First-principles data

Formula, Space group, Case, Method, Remark, Result, lab value
alpha-tungsten disilicide, -, "(001) surface, 7.9 Å thin film", PBE, -, electron work function 4.5 eV, WSi2 (I4/mmm): work function 4.62 eV
rhombohedral ordered Hg₀.₈Zn₀.₂Se₀.₂Te₀.₈, R3m, "(112̄0) surface, 9.0 Å thin film", LDA, doubtful: it includes the strain energy of another functional's geometry, surface energy σ 0.3 J/m², -
rhombohedral BaHfCCl, R3m, "Sr_Ba center, Sr doping level: 25%", PBE, -, length of lattice vector a 3.572 angstrom; c-axis lattice parameter 22.43 angstrom; average nearest-neighbor distance at the 3-coordinate dopant site 2.775 angstrom; atomic volume change ΔΩ/Ω0 -1.353 %, -
cubic Y₂CaSe₄, Fd3̄m, -, LDA, -, ΔEf -1.9 eV atom⁻¹, -
orthorhombic InAl₂Sb₃, Imm2, "(100) surface, 6.7 Å thin film", PBEsol, -, surface energy σ 0.6 J/m², -
monoclinic ordered PtS₀.₅Se₁.₅, Pm, "atomically thin sheet, 1L", r²SCAN, doubtful, VBM depth below vacuum 5.9 eV, -
Pb2HfTiO6, P4mm, -, HSE03, -, calculated largest Eg near the Fermi energy 3.345 eV; calculated occupied-unoccupied gap 3.345 eV, -
FeCo, -, "film, in (110) orientation,, thickness ≈ 8 Å", PBEsol, -, density of states within about 0.2 eV of the Fermi energy 0.679 states/eV per atom; DOS spin polarization near EF -56.39 %; highest spin moment of any atom 2.842 μB, -